Calculated properties

Q: What does DFT-r2SCAN give for AlAs:O (F-43m, N_O = 6.8×10²⁰ cm⁻³, 3.12% of As sites) (periodic array of neutral dopants, at the undoped r2SCAN lattice, site symmetry 3m, no spin-orbit coupling) (remark: not checked against measurements)?
A: The shift on doping of the lowest level into which the conduction band edge splits (minority spin) is -0.474 eV, the spectral weight of the lowest level into which the conduction band edge splits (minority spin) is 8 %, the shift on doping of the second-lowest level into which the conduction band edge splits (minority spin) is 0.018 eV, the spectral weight of the second-lowest level into which the conduction band edge splits (minority spin) is 65 %, the shift on doping of the third-lowest level into which the conduction band edge splits (minority spin) is 0.211 eV and the spectral weight of the third-lowest level into which the conduction band edge splits (minority spin) is 24 %.